DFT results

crystal; system; theory; remark; result
SiO2 (amorphous, 4.1 surface OH per nm²); "C atom (in C4H11O2Si; bonded to 2 H, C and Si) of the adsorbed product of the step O-Si(nPr)(OMe)2* + H2O → O-Si(nPr)(OH)(OMe)* + MeOH (earlier: Si(nPr)(OMe)3 binds at O-H and loses OMe as MeOH), areal coverage of 0.69 per square nanometer"; PBEsol ΔSCF on r²SCAN+rVV10 geometries; "its lab check passed, but had no case like this; one small patch, and a learned potential made the glass; the surface is metastable, as it has a lower form; the product may have lower forms"; C 1s binding energy (referenced to the vacuum level of the adsorbate-free surface, calibrated to one measured line) 289.71 eV
InGaZnO4 (amorphous, 6.9 surface OH per nm²); C atom (bonded to 2 O and C) of intact adsorbed acetic acid, areal coverage of 0.86 per square nanometer; HSE06 ΔSCF on r²SCAN+rVV10 geometries; "its lab check passed, but had no case like this; one small patch, and a learned potential made the glass; the surface is metastable, as it has a lower form; less sure, as electrons probably drifted into a level that the hole pulls down"; C 1s binding energy (referenced to the vacuum level of the adsorbate-free surface, calibrated to one measured line) 294.53 eV
pristine p(2×2)-reconstructed Si(100) with buckled dimers; "C atom (in C2H5; bonded to 3 H and C) of reacted GaEt3 (split into C4H10Ga (on Si) and C2H5 (on Si)), areal coverage of 0.85 per square nanometer"; HSE06 ΔSCF on r²SCAN+rVV10 geometries; "its lab check passed, but had no case like this; other products may be lower"; C 1s binding energy (referenced to the vacuum level of the adsorbate-free surface, calibrated to one measured line) 289.78 eV
(111)-oriented CoSi2 with a bare surface ending in the atomic planes Si, Co, Si; "C atom (bonded to H, 2 C and Mg; one of 3 alike) of intact adsorbed MgCp2, areal coverage of 0.91 per square nanometer"; r²SCAN ΔSCF on r²SCAN+rVV10 geometries; "its lab check passed, but had no case like this; partly dissociated, with a bond stretched by over 18%"; C 1s BE (vs. EF, one-point calibration to experiment) 284.57 eV
β-Si3N4(0001) surface with 6.0 NH2 and 6.0 NH groups per nm²; "C atom (bonded to 3 H and O; one of 4 alike) of intact adsorbed Hf(OMe)4, areal coverage of 0.67 per square nanometer"; HSE06 ΔSCF on r²SCAN+rVV10 geometries; its lab check passed, but had no case like this; C 1s binding energy (referenced to the vacuum level of the adsorbate-free surface, calibrated to one measured line) 290.43 eV
adsorbate-free Mo(110); C atom (bonded to O and Ru, and to 2 Mo of the surface) of intact adsorbed RuCpEt(CO)2, areal coverage of 0.89 per square nanometer; r²SCAN ΔSCF on r²SCAN+rVV10 geometries; its lab check passed, but had no case like this; C 1s BE (vs. EF, one-point calibration to experiment) 284.69 eV
monoclinic HfO2(-111) hydroxylated to 2.3 bridged and 2.3 terminal OH groups/nm²; "C atom (in C5H7O2; bonded to H and 2 C) of reacted acetylacetone (enol) (split into C5H7O2 (on Hf) and H (on O)), areal coverage of 0.76 per square nanometer"; PBEsol ΔSCF on r²SCAN+rVV10 geometries; "its lab check passed, but had no case like this; other products may be lower"; C 1s binding energy (referenced to the vacuum level of the adsorbate-free surface, calibrated to one measured line) 289.58 eV
gaseous 2,2,6,6-tetramethyl-3,5-heptanedione (enol) (Hthd); "C atom (bonded to 3 H and C; C-C 1.53 Å), free molecule"; HSE06 ΔSCF on r²SCAN+rVV10 geometries; -; "C 1s BE (vs. E_vac, one-point calibration to experiment) 290.18 eV; EB(C 1s) − EB(C 1s of C bonded to 4 H in gas-phase CH4) -0.66 eV"
adsorbate-free Ru(0001); C atom (bonded to 2 H and 2 C) of intact adsorbed EtCOOH, areal coverage of 0.99 per square nanometer; RPBE ΔSCF on r²SCAN+rVV10 geometries; "its lab check passed, but had no case like this; the hole is probably overscreened in this small cell; a charge-transfer final state, so the main line may lie higher"; C 1s BE (vs. EF, one-point calibration to experiment) 285.88 eV
gaseous tetramethoxotin (Sn(OMe)4); "C atom (bonded to 3 H and O; one of 4 alike), isolated molecule"; HSE06 ΔSCF on r²SCAN+rVV10 geometries; -; "C 1s BE (vs. E_vac, one-point calibration to experiment) 292.11 eV; EB(C 1s) − EB(C 1s of C bonded to 4 H in gas-phase CH4) 1.27 eV"
adsorbate-free Rh(111); "C atom (in C4H4S; bonded to H and C, and to 2 Rh of the surface) of reacted thiophene (rearranged), areal coverage of 1.01 per square nanometer"; RPBE ΔSCF on r²SCAN+rVV10 geometries; "its lab check passed, but had no case like this; other products may be lower"; C 1s BE (vs. EF, one-point calibration to experiment) 283.58 eV
Al2O3 (amorphous, 7.2 surface OH per nm²); "C atom (bonded to 2 H, N and C; one of 2 alike) of intact adsorbed SiH3(NEt2), areal coverage of 0.90 per square nanometer"; PBEsol ΔSCF on r²SCAN+rVV10 geometries; "its lab check passed, but had no case like this; one small patch, and a learned potential made the glass; the surface is metastable, as it has a lower form"; C 1s binding energy (referenced to the vacuum level of the adsorbate-free surface, calibrated to one measured line) 291.10 eV